Calculated properties

PBEsol predicts that the band of the N-C stretch of CH2 bonded to C and N (mixed with the N-C stretch of CH3 bonded to N; skeletal bend at Hf bonded to three N and Si; the higher in wavenumber of 2 such; 3 modes per cell) at the reacting site after the step Si-H* + Hf(NEtMe)4 → Si-Hf(NEtMe)3* + HNEtMe on H-terminated Si(100)-(2×1) (one H per dimer atom) (simulation cell of 1.2 nm²) (remark: not checked against measurements; the product may have lower forms) has an infrared intensity per cell for polarization perpendicular to the surface of 8.3 km/mol.
PBEsol gives the band of the Hf-N stretch of N bonded to two C and Hf (mixed with the rock of CH3 bonded to C; rock of CH3 bonded to N; 2 modes per cell) at the reacting site after the step N-H* + Hf(NEtMe)4 → N-Hf(NEtMe)3* + HNEtMe on α-cristobalite SiO2(101) with 4.9 NH2 per nm² (1.6 nm² cell) (remark: not checked against measurements; one of several forms of this termination; the product may have lower forms) an infrared intensity per cell for polarization perpendicular to the surface of 6.3 km/mol.